Computed values

Task: estimate the GGA-PBE result for CoPtAl2 [P4/mmm, #123].
Answer: net spin moment 0.19 μB/atom